With hybrid DFT (HSE06), we obtain for Si on Hf's site next to Sn on Hf's site in monoclinic HfO2 (space group P21/c) (charge -1, spin 1/2, about C1 symmetry, nucleus: O with 1 Si at 1.67 Å and 2 Hf at 2.35 to 2.45 Å, 2.86 Å from the atom with the most spin) (remark: this charge is never the stable one) a local p-channel spin population (PAW-sphere projection) of 0.021 electrons. With r²SCAN on r²SCAN+rVV10 geometries, we obtain for a Si atom (in a molecule with no bond to the surface; bonded to N and 3 C) of intact adsorbed SiMe3(NMe2) on Ru(0001), with a full layer of H in fcc hollows (coverage 0.99 per nm²) a ground-state Bader charge of Si of 2.86 e. Calculations on solid Lu(bipy)(C6H9O2)3 (C6H9O2 has SMILES CCC(=O)C=C(C)[O-]) (P21/c molecular solid, 4 f.u. in each primitive cell, hypothetical packing borrowed from the analogous erbium compound) with rev-vdW-DF2 yield a mean Lu–O bond distance of 2.268 Å, a mean Lu–N bond distance of 2.515 Å, a shortest O···H contact between neighbouring molecules of 2.26 Å, a shortest C···H contact between neighbouring molecules of 2.60 Å and a shortest nonbonded H...H distance between molecules of 2.08 Å. Calculations on the B_Si-Be_Si associate in 4H-silicon carbide (lowest formation energy configuration for each q) with hybrid DFT (HSE06) (remark: not checked against measurements) yield a hydrostatic strain-induced shift in formation energy for charge state q = 0 at ΔV/V = -1.5% of -133 meV, a hydrostatic strain-induced shift in formation energy for charge state q = 0 at ΔV/V = +1.5% of 120 meV, a ΔE_form (-2% biaxial strain, (001) plane, q = 0) of -501 meV, a ΔE_form (+2% biaxial strain, (001) plane, q = 0) of 294 meV, a strain-induced shift in formation energy for the lowest-energy defect orientation, uniaxial stress along [100], -1% strain, q = 0 of -135 meV and a strain-induced shift in formation energy for the lowest-energy defect orientation, uniaxial stress along [100], +1% strain, q = 0 of 11 meV. Calculations on heavily magnesium-doped GaSb (F-43m, 1.1×10²¹ dopant atoms/cm³ on 6.25% of the gallium sites) (periodic dopant array, charge state q = 0, cell fixed to the undoped r2SCAN+rVV10 lattice, no SOC) with HSE06 on r²SCAN geometries (remark: not checked against measurements) yield a valence band maximum minus Fermi energy for the pristine crystal with an equal number of holes in the rigid-band picture of 0.386 eV and a rigid-band density of states at the Fermi level of the undoped host at the same hole concentration of 4.7e+21 per eV per cm³. Calculations on W substituting for Co at the symmetric Σ3 [11̄0] tilt grain boundary with (112) boundary plane in fluorite CoSi₂ (areal solute density 1/1.04 nm⁻²) with DFT (r2SCAN) (remark: not checked against measurements) yield a segregation energy from its most stable form, off the lattice sites beside an empty Co site, in bulk CoSi2 (negative if bound) (most stable site) of -1.22 eV. With rev-vdW-DF2, we obtain for the band of the bend of OH bonded to Hf and Si (mixed with the Si-O stretch of OH bonded to Si; bend of OH bonded to Si; the higher in wavenumber of 2 such; 2 modes per cell) at the reacting site before the step Hf-O-H* + SiH(NMe2)3 → Hf-O-SiH(NMe2)2* + HNMe2 (earlier: HfCl4 binds at O-H and loses Cl as HCl, then H2O replaces the grafted group's Cl with OH, releasing HCl (three times)) on α-cristobalite SiO2(101) with 4.9 single silanols per nm² (1.6 nm² cell) (remark: such values missed their lab check in r2SCAN+rVV10) an intensity-weighted average harmonic wavenumber of 980 cm⁻¹. Calculations on isolated Bi(ads) at step B (triangular microfacet) of Ir(111) with transition-state theory on r²SCAN+rVV10 (remark: this method missed its lab check on barriers; the program warned about an electronic state) yield an intralayer hop rate per path on the terrace, 25 °C of 4.1e+07 s⁻¹, an intralayer hop rate per path on the terrace, 100 °C of 3.4e+08 s⁻¹, an intralayer hop rate per path on the terrace, 250 °C of 3.7e+09 s⁻¹ and an intralayer hop rate per path on the terrace, 400 °C of 1.4e+10 s⁻¹. With HISS + one-dimensional multiphonon theory with HSE06 coupling, we obtain for the Ca_Ga-V_O associate in monoclinic gallia (Ga site with 6 O neighbours at a mean 2.00 Å and O site with 3 Ga neighbours at a mean 1.87 Å, magnetic moment 1 μ_B at q = 0 and 0 μ_B at q = -1, metastable configuration at q = 0) (remark: one charge is never the lowest (negative U); such values missed their lab check badly, and real capture can be far faster) a direct MPE electron capture cross section at 300 K (initial charge 0) of 7.9e-15 cm². Calculations on N on O's site in amorphous In-Ga-Zn oxide (In:Ga:Zn = 2:2:1) (mean over sites) with DFT (r2SCAN) (remark: a learned potential made the glass; not checked against measurements, and a related check on crystals missed; a single hole may be bound too weakly) yield a (1+/0) donor level above the valence band of 0.57 eV. Calculations on H₂/Ge(100)-(2×1) with OH and H on opposite ends of each dimer and every OH on the same side of the row (intact molecule, surface coverage 0.78 nm^-2) with HSE06-D3//r²SCAN+rVV10 (remark: not checked against measurements) yield an adsorption energy (negative if bound) of -0.11 eV. Calculations on a Cr_Si center in zinc-blende Si₀.₅Ge₀.₅ (an ordered alloy, charge 0, spin 1, about Td symmetry, nucleus: Si with 4 Ge at 2.40 Å, 7.86 Å from the atom with the most spin, mean of 12 alike) with PBEsol on HSE06 geometries (remark: may be spin-contaminated) yield a Voronoi atomic spin population ρ of -0.007 electrons. With DFT (r2SCAN), we obtain for the Be_In-Si_In associate in cubic indium(III) phosphide (space group No. 216) (charge 0, Cs symmetry, local vibrational mode: the 11th highest of 12 found about its light atoms, in a phonon gap) (remark: its lab check passed, but had no case like this; further local modes may be missing; the cell may be too small) a Δω_harm (²⁸Si→³⁰Si at defect Si) of -2.0 cm⁻¹. With DFT (r2SCAN), we obtain for an O atom (neighbours Zn at 1.95 Å (which has 4 O), Zn at 2.02 Å (5 O), Zn at 2.06 Å (5 O), In at 2.29 Å (4 O); 2.26 Å from the defect) at an O vacancy with one H 4.0 Å away (charge -1; as H on metal; the missing O was bonded to 4 Zn; the metals nearest to the vacant site are In at 1.9 Å, Zn at 2.0 Å, Zn at 2.0 Å, Zn at 2.0 Å and In at 3.2 Å) in amorphous InZnO_x (In/Zn = 1/5) (remark: such values missed their lab check; a learned potential made the glass; it may ionize in a larger cell; metals trap two of the electrons, and in HSE06 such forms are almost never as stable as charge +1) a ¹⁷O C_Q of 3.36 MHz and an EFG asymmetry parameter η of 0.22. With LAK on r²SCAN geometries, we obtain for an O atom (bonded to 1 Ga and 2 Zn; 2.96 Å from the defect) at an O vacancy (charge 0; the missing O was bonded to 1 Ga and 3 Zn; nearest metals Zn at 1.7 Å, Zn at 1.7 Å, Zn at 1.9 Å, Ga at 2.1 Å and Ga at 3.3 Å) in amorphous In-Ga-Zn oxide (In:Ga:Zn = 1:3:6) (remark: such values missed their lab check; a learned potential made the glass) a ¹⁷O C_Q of 4.98 MHz. With r²SCAN ΔSCF on HSE06 geometries, we obtain for an O atom (bonded to 4 Hf at 2.13 to 2.37 Å; 2.1 Å from the defect's centre; 5.2 Å into the monoclinic HfO2 from the interface) at an O vacancy (charge +2; 5.9 Å into the monoclinic HfO2 from the interface) in a stack of monoclinic HfO₂(001)/amorphous SiO₂ stack (remark: atoms' shifts narrowly missed their lab check; one small model of the interface) an EB(O 1s, with defect) − EB(O 1s, same atom without defect) of 0.82 eV. Calculations on a Pb_Ti center in tetragonal perovskite barium titanium oxide with r²SCAN with HSE06 band edges (remark: the perfect host is probably unstable at 0 K) yield an E_ZPL (hole capture, initial charge -2) of 2.43 eV, a Franck-Condon shift dFC for capture of a hole by a center of charge -2 of 0.78 eV, an avg. phonon energy (h⁺ capture at q = -2) of 82 meV, a lower bound to the Huang-Rhys S factor for hole capture at a centre in charge state -2 of 9.5, a crossing-point barrier for nonradiative multiphonon hole capture by the center in charge state -2 of 0.87 eV and an emission bandwidth at 300 K for hole capture by a center of charge -2 of 0.62 eV. With PW6B95-D3(BJ)//ωB97X-D3(BJ), we obtain for the gas-phase reaction MoF6 + Si(NH2)4 → Mo(NHSi(NH2)3)F5 + HF (second reactant: a molecular model of an amino group; surface modeled: silicon nitride) (remark: not checked against measurements; the new group bends back onto the metal, which a surface may not allow) a H(products) − H(reactants) at 298 K of -12.0 kJ mol⁻¹. With DFT (r2SCAN), we obtain for In diffusion along the Si-terminated 3C-SiC(111)/Cu(111) coincidence interface (periodic interface cell with 13:9 surface cells, 13.9° between the lattices, SiC strain -1.4% × -1.4%) (remark: this method missed its lab check; an idealized interface) a substitutional In energy relative to the most stable In site there of 0.00 eV and an E(In_Cu + V_Cu pair) − E(most stable In state there) of 0.64 eV. With TASK, we obtain for a Ga vacancy near the interface of SiO2 on the polar faces of Al0.25Ga0.75N (3.2 Å into the Al0.25Ga0.75N from interface 1, the metal face, (0001), of Al0.25Ga0.75N against SiO2, at a site bonded to 4 N) (remark: one site in one model; a broken-symmetry spin state; the same calculation in HSE06 missed its lab check) an effective correlation energy U_eff at charge state 0 of 0.71 eV. With HISS, we obtain for Pd on Ti's site in rutile TiO2 (space group P42/mnm) (net spin 2 μB at charge +2 and 1 μB at charge +1) (remark: the same atoms are lower as another defect; depends on the cell's size; from an extrapolated curve; such values missed their lab check) a reorganisation energy λ for q = +2, starting at the q = +1 equilibrium geometry of 1.24 eV and a Huang–Rhys factor in charge state +2, starting from the geometry of charge state +1 of 31. With DFT (r2SCAN), we obtain for an In atom (bonded to 4 O; 3.99 Å from the defect) at an O vacancy (charge +2; the missing O was bonded to 3 In; nearest metals In at 2.3 Å, In at 2.4 Å, In at 3.3 Å, In at 3.4 Å and In at 4.0 Å) in a-In₂O₃ (remark: such values missed their lab check, which had only other elements; a learned potential made the glass; includes a lasting rearrangement of the glass) a QCC C_Q for In-115 of 264 MHz and an EFG asymmetry parameter η of 0.83. Calculations on interstitial W in organosilicate glass (SiCOH) with a CH3/Si ratio of 2/3 (ground-state site in each structural model, averaged over models) with HSE06 on r²SCAN geometries (remark: not checked against measurements; the glass is a bond-switching model) yield a (2+/1+) double donor level above the valence band of 2.06 eV and a (1+/0) donor level above the valence band of 3.35 eV. With PBE0-D3(BJ)//ωB97X-D3(BJ), we obtain for the gas-phase dissociative ionization e⁻ + ScCl2(OtBu) → ScCl2⁺ + OtBu + 2 e⁻ (remark: not checked against measurements) a minimum energy thermochemically required for the reaction at 0 K of 12.14 eV. Calculations on Hf₀.₅Zr₀.₅O₂ (polar orthorhombic Pca2₁) doped with Tb on 6.25% of the cation sublattice and charge-balanced by vacancies on 1.56% of O sites (zero stress, single Hf₁₅Zr₁₅Tb₂O₆₃ SQS, single domain, axis 1 ∥ long axis, axis 3 ∥ P (fluorite reference)) with DFT (r2SCAN) (remark: not checked against measurements) yield a stiffness coefficient C44 of 85 GPa, a stiffness coefficient C55 of 76 GPa and a stiffness coefficient C66 of 113 GPa. With rev-vdW-DF2, we obtain for the band of the antisymmetric C-H stretch of CH3 bonded to Si (4 modes per cell) at the reacting site after the step SiMe3Cl → SiMe3* + Cl* on adsorbate-free TiN(100) (slab model with a cell area of 1.2 nm²) (remark: the product may have lower forms) an average bond length for the stretching mode of 1.104 Å. With PBEsol on HSE06 geometries, we obtain for a Se_N center in wurtzite aluminum nitride (charge 0, spin 1/2, about Cs symmetry, nucleus: N with 4 Al at 1.85 to 1.90 Å, 3.25 Å from the atom with the most spin) an a_iso(¹⁴N) of 32.1 MHz, a nitrogen-14 anisotropic hyperfine parameter (A∥ − a)/2 of 1.68 MHz, a quadrupolar coupling constant CQ for nitrogen-14 of -0.09 MHz and a Voronoi atomic spin population ρ of 0.052 electrons. Calculations on an O atom (bonded to 2 In and 2 Ga; 3.98 Å from the defect) at interstitial H (charge -1; as a hydroxyl; nearest metals Ga at 2.3 Å, In at 2.6 Å, In at 2.7 Å, Ga at 2.7 Å and Ga at 2.7 Å) in amorphous InGaO_x (In/Ga = 1/1) with DFT (r2SCAN) (remark: not checked against measurements; a learned potential made the glass; metals trap two of the electrons, and in HSE06 such forms are almost never as stable as charge +1; includes a lasting rearrangement of the glass; without the cell's charged background, about 0.2 eV higher per unit of positive charge; with the core hole its sign may differ) yield an O 1s binding energy shift without final-state effects, relative to the O average in the defect-free film of 0.27 eV and an initial-state ΔBE(O 1s) vs. the same atom without the defect of 0.02 eV. Calculations on the formation of neutral Br and a weakly bound [BBr₂(thf)]⁻ fragment cluster by DEA to BBr₃(thf) in the gas phase (thf: tetrahydrofuran) with CCSD(T)//ωB97X-D3(BJ) (remark: not checked against measurements) yield a minimum energy thermochemically required for the reaction at 0 K of 3.02 eV. With DFT (r2SCAN), we obtain for Ru diffusion along the coincidence interface of Rh(111) with N-terminated TiN(111) (matched at 16:13 surface cells, rotated by 13.9°, TiN strained by -0.4% and -0.4%) (remark: this method missed its lab check; an idealized interface) a substitutional Ru energy relative to the most stable Ru site there of 0.00 eV and an E(Ru_Rh + V_Rh pair) − E(most stable Ru state there) of 0.41 eV. Calculations on Ni at the Σ9 (114)[1-10] symmetric tilt grain boundary in fcc Cu (substituting for Cu, 3.69 solute atoms per nm²) with PBEsol + Landauer transport (remark: the same calculation in r2SCAN missed its lab check on pure metals' clean boundaries; a lower structure may exist; the solute hardly binds there; the solute's site lies off the boundary plane; may not be converged) yield a ΔγGB (specific resistance change from the clean GB) of 0.041 fΩ m², a resistance-area product of 0.159 fΩ m², a mean electron reflection probability of 15.3 % and an area-normalized Landauer conductance of 0.9624 ×10¹⁵ S/m². With DD-PBE0 on HSE06 geometries, we obtain for the Pt_Si-S_Si associate in diamond cubic silicon (charge +1, spin 1/2, about C1 symmetry, nucleus: Si with 4 Si at 2.35 to 2.36 Å, 5.94 Å from the atom with the most spin) a Voronoi atomic spin population ρ of 0.033 electrons.